First-principles data

[r²SCAN on r²SCAN+rVV10 geometries] a-SiO2 with OH coverage of 4.1 nm⁻², intact adsorbed HexSH, adsorption density 0.69 nm⁻² (remark: one small patch, and a learned potential made the glass; the surface is metastable, as it has a lower form): ΔVL on adsorption with respect to the adsorbate-free substrate = 0.16 eV
[r²SCAN with semicore states] a-InGaZnO (In:Ga:Zn = 1:1:4), Ga atom (bonded to 4 O at 1.79 to 1.91 Å), defect-free, melt-quenched sample 2 (remark: such values missed their lab check; a learned potential made the glass): ⁷¹Ga C_Q = -19.2 MHz
[harmonic transition-state theory on r²SCAN+rVV10//rev-vdW-DF2] the reaction CH3C(O)CHC(O)CHO* → CH3C(O)CHC(O)CO* + H* on Cu(111) (remark: the same calculation in rev-vdW-DF2 missed its lab check on barriers): log10(kf/s⁻¹) at 200 °C = 4.6, log10(kf/s⁻¹) at 300 °C = 6.3, log10(kf/s⁻¹) at 400 °C = 7.5, log10 of the reverse rate constant in s⁻¹ at 300 °C, per site at unit coverages = 9.0
[transition-state theory on r²SCAN+rVV10] clean (100)-oriented TiN surface, tricarbonyl(trimethylenemethane)ruthenium adsorbed on a full inhibitor layer of HCOOH (bound by HCOOH → CHO2* + ½ H2; 5.6 per nm²), less one molecule per cell,, A = 1.78 nm², P = 10 Pa (remark: not checked against measurements; with estimated vibrations): lg θeq for molecular adsorption at 250 °C, with no reactions considered = -5.1
[r²SCAN ΔSCF on r²SCAN+rVV10 geometries] pristine Ru(0001), surface Ru atom (bonded to 9 Ru, and to Hf of the adsorbate; level with the adsorbate-free surface's top heavy atom) beside intact adsorbed HfCp2Cl2, adsorption density 0.99 nm⁻² (remark: its lab check passed, but had no case like this; at best metastable, as a reacted form is lower): EB(Ru 3d5/2) (EF = 0, calibrated to one experimental line) = 279.43 eV, EB(Ru 3d5/2) − EB(substrate Ru 3d5/2) = -0.57 eV, ΔBE_initial(Ru 3d5/2) vs. substrate peak = -0.56 eV, relaxation contribution to the Ru 3d5/2 chemical shift with respect to the substrate peak = -0.01 eV
[optB88-vdW//r²SCAN+rVV10] amorphous HfO2 with 6.7×10¹⁴ OH/cm², HfCl4 adsorbed on a full inhibitor layer of 3-hexyne (bound by hexyne + H* → C6H11*; 2.5 per nm²), less one molecule per cell,, in-plane cell area 1.19 nm² (remark: not checked against measurements; one patch of a glass that a learned potential made): energy change on adsorption of the intact molecule (negative if bound) = -1.72 eV
[rev-vdW-DF2//r²SCAN+rVV10] bulk Ga2O3 in C2/m, etch reaction 1/2 Ga2O3(s) + 3 HCl(g) + TMEDA(g) → GaCl3(TMEDA)(g) + 1.5 H2O(g) (TMEDA = tetramethylethylenediamine) (remark: only r2SCAN+rVV10 has a lab check's verdict): total reaction energy per atom removed = -1.68 eV
[transition-state theory on r²SCAN+rVV10] bare W(110), reaction Mo(NtBu)2(NMe2)2 → Mo(NtBu)(NMe2)2* + NtBu* (Mo(NtBu)2(NMe2)2 = bis(tert-butylimido)bis(dimethylamido)molybdenum) at a full inhibitor layer of trimethoxy(propyl)silane (bound by Si(nPr)(OMe)3 → SiC5H13O2* + CH2O* + ½ H2; 2.0 per nm²), less one molecule per cell,, 1.48 nm² cell, gas at 10 Pa (remark: not checked against measurements; a higher saddle may lie on the way; the reference layer relaxed to a lower form; with estimated vibrations): log10(A / s⁻¹) for the reaction from the adsorbed state at 250 °C = 13.0, log k (base 10, k in s⁻¹) for the surface reaction from the adsorbed state at 250 °C = -4.6